First-principles data

| Crystal | Symmetry | Method | Result |
|---|---|---|---|
| LiTl2MoCl6 | R-3m | r2SCAN+U+rVV10 | energy above the convex hull 0.0 meV/atom; crystallographic density D_x 4.91 g/cm³; formation energy per atom including spin-orbit coupling -1.389 eV per atom |
| Ni4Pt5 | I4/mmm | r2SCAN | ρλ along the worst axis 7.26 ×10⁻¹⁶ Ω m²; spin polarization of the current 31 % |
| Sc3HfAl4 | Pmma | r2SCAN | heat of formation -0.4 eV per atom |
| Y2MgSn | P4/mmm | r2SCAN | CIELAB lightness 74; colour parameter a* 2; CIE 1976 b* coordinate -2; metric chroma C*_ab 3 |
| RuPdPt6 | P4/mmm | r2SCAN | Ru 4d electron count per atom (filled states) 7.0; occupied Ru 4d band center relative to the Fermi level -3.22 eV; Pd 4d electron count per atom (filled states) 9.2; occupied Pd 4d band center relative to the Fermi level -2.83 eV; Pt 5d electron count per atom (filled states) 8.9; occupied Pt 5d band center relative to the Fermi level -3.54 eV |
| VS3 | P21/m | r2SCAN+rVV10 | G-modulus 25.3 GPa; elastic modulus 63.6 GPa; Poisson's ratio ν 0.26; crystallographic density D_x 3.43 g/cm³; incompressibility K 38.6 GPa; universal anisotropy index A^U 3.7 |
| MnCoAlSi | Pmmm | r2SCAN | electric field gradient V_zz at Si -2.69 ×10²¹ V/m²; EFG asymmetry parameter η at the Si site 0.03 |
| SrFe2AsN | Cmcm | r2SCAN | electric field gradient V_zz at Sr 4.42 ×10²¹ V/m²; EFG asymmetry parameter η at the Sr site 0.55; magnitude of C_Q(Sr) 32.6 MHz; position of the highest-frequency peak in the strontium NQR spectrum 5.29 MHz; electric field gradient V_zz at Fe -2.79 ×10²¹ V/m²; EFG asymmetry parameter η at the Fe site 0.55 |